Computed values

1. amorphous Ga-Zn-O with Ga:Zn = 2:1, Ga atom (bonded to 4 O; 3.48 Å from the defect) at interstitial H (charge -1; as a hydroxyl; nearest metals Ga at 2.4 Å, Ga at 2.4 Å, Ga at 2.7 Å, Zn at 2.8 Å and Ga at 3.1 Å): r2SCAN (remark: not checked against measurements; a learned potential made the glass; metals trap two of the electrons; includes a lasting rearrangement of the glass; without the cell's charged background, about 0.2 eV higher per unit of positive charge; with the core hole its sign may differ) initial-state gallium 1s core-electron binding energy minus its mean value in the film without defects 0.10 eV, ΔEB(Ga 1s, initial state) with respect to the same site in the defect-free cell 0.15 eV
2. Ga2O3 with an amorphous structure, Ga atom (bonded to 4 O; 3.20 Å from the defect) at interstitial H (charge +1; as a hydroxyl; nearest metals Ga at 2.5 Å, Ga at 2.5 Å, Ga at 2.8 Å, Ga at 2.9 Å and Ga at 3.2 Å): r2SCAN (remark: not checked against measurements; a learned potential made the glass; includes a lasting rearrangement of the glass; without the cell's charged background, about 0.2 eV higher per unit of positive charge; with the core hole its sign may differ) initial-state gallium 1s core-electron binding energy minus its mean value in the film without defects 0.45 eV, ΔEB(Ga 1s, initial state) with respect to the same site in the defect-free cell 0.06 eV